Computed values

Compound & Symmetry & Case & Method & Volume [Å³ per atom] \\
\hline
Sc2InAl2N5 & C2/c & - & DFT (PBEsol) & 10.4 \\
SiSn & Pmma & ε$_{biax}$ = -2.4% in the (100) plane & PET-MAD-S 1.6 (machine-learned potential) & 26.2 \\